{"formula": "YNi3Al2", "sg": "Cmmm", "xc": "HSE06", "density of states within about 0.2 eV of the Fermi energy [states/eV per atom]": 0.540}
{"formula": "ErZrTi2P2", "sg": "I4mm", "xc": "HSE06", "density of states within about 0.2 eV of the Fermi energy [states/eV per atom]": 0.892, "spin polarization near E_F [%]": -65.01, "largest on-site spin moment [Bohr magnetons]": 2.646}
{"formula": "In2GaTe2Se", "sg": "P-3m1", "case": "+3% biaxial strain in the (11-20) plane, other dimensions held", "xc": "optPBE-vdW", "remark": "doubtful", "density of states within about 0.2 eV of the Fermi energy [states/eV per atom]": 0.486}
{"formula": "GaAl2N2P", "sg": "P3m1", "case": "-2.25% uniaxial strain along [11-20], other dimensions held", "xc": "HSE06", "density of states within about 0.2 eV of the Fermi energy [states/eV per atom]": 0.043}
{"formula": "NbAu", "sg": "P21/m", "xc": "PBEsol", "density of states within about 0.2 eV of the Fermi energy [states/eV per atom]": 0.804, "average Fermi velocity [10⁵ m/s]": 5.076}
{"formula": "RuW3CN3", "sg": "P-6m2", "xc": "r²SCAN", "density of states within about 0.2 eV of the Fermi energy [states/eV per atom]": 0.511}
{"formula": "AgHg2Ga", "sg": "R3m", "xc": "SOGGA", "density of states within about 0.2 eV of the Fermi energy [states/eV per atom]": 0.285, "average Fermi velocity [10⁵ m/s]": 9.359}
{"formula": "Ti3Al5", "sg": "Pmmm", "xc": "r²SCAN", "density of states within about 0.2 eV of the Fermi energy [states/eV per atom]": 0.530}
{"formula": "PtZn2In", "sg": "I-4m2", "xc": "PBEsol", "density of states within about 0.2 eV of the Fermi energy [states/eV per atom]": 0.167, "average Fermi velocity [10⁵ m/s]": 11.33, "Drude plasma energy ħω_p averaged over directions [eV]": 6.313, "ħω_p,ab [eV]": 6.881, "Drude plasma frequency for light polarized along c [eV]": 4.985, "orientationally averaged ρλ figure of merit [10⁻¹⁶ Ω m²]": 15.20}
{"formula": "Ti4C2SbAs", "sg": "P-6m2", "xc": "HSE06", "density of states within about 0.2 eV of the Fermi energy [states/eV per atom]": 0.426}
{"formula": "Co3NiRu4", "sg": "Im-3m", "case": "on the lattice of Co3NiMn4", "xc": "PBEsol", "density of states within about 0.2 eV of the Fermi energy [states/eV per atom]": 1.577, "spin polarization near E_F [%]": -52.50, "largest on-site spin moment [Bohr magnetons]": 1.182}
{"formula": "V4CuGa", "sg": "Cmmm", "xc": "PBEsol", "density of states within about 0.2 eV of the Fermi energy [states/eV per atom]": 1.372, "Drude plasma energy ħω_p averaged over directions [eV]": 3.487, "orientationally averaged ρλ figure of merit [10⁻¹⁶ Ω m²]": 9.530}